First-principles data

MgNb4Ir5 (P4/mmm); r²SCAN; ħω_p (intraband, unscreened): 6.48 eV; minimum Drude plasma frequency over polarization directions: 5.30 eV; lowest bulk plasmon energy: 13.24 eV; absorptance averaged over the solar spectrum in the opaque limit: 37 %; VLT (10 nm film): 14 %; hyperbolic bandwidth: 0.00 eV